(1 0 0)-oriented Zr4CP4 surface [#139], 6.9 Å film
functional: PBEsol
surface energy γ: 0.94 J/m2

wurtzite CuCl [P63mc], (11-20) surface, 7.6 Å film
functional: PET-OMAD-S+D3(BJ) (machine-learned potential)
surface energy γ: 0.29 J/m2